formula, method, reaction entropy at 298 K and 1 bar [J/(mol K)], zero-point contribution to the reaction enthalpy [kJ/mol]
gas-phase ligand exchange WH2Cp2 + AlCl3 → WHCp2Cl + AlHCl2, ωB97X-D3(BJ), 8.9, -1.7
bimolecular gas-phase exchange TiI4 + Si2H6 → TiHI3 + SiH3SiH2I, ωB97X-D3(BJ), 40.7, -2.2
gas-phase insertion pathway from ZnCl2 + SiH2 to Zn(SiH2Cl)Cl, ωB97X-D3(BJ), -132.2, 16.3
gas-phase abstraction Nb((CH3)3CN)(N(CH3)2)3 + H → Nb((CH3)3CN)(CH3NCH2)(N(CH3)2)2 + H2, ωB97X-D3(BJ), 41.5, -12.0
vapor-phase conversion of WCl6 to W(N(CH3)2)Cl5 by protonolysis with HN(CH3)2 (byproduct HCl), ωB97X-D3(BJ), 5.0, -11.6
bimolecular gas-phase exchange WCl6 + AlH3 → WHCl5 + AlH2Cl, ωB97X-D3(BJ), 46.5, 9.4
the gas-phase abstraction CuI + H → Cu + HI, ωB97X-D3(BJ), 2.4, 12.7
gas-phase oxidative addition Ir(MeCp) + HI → IrH(MeCp)I, ωB97X-D3(BJ), -161.4, 14.1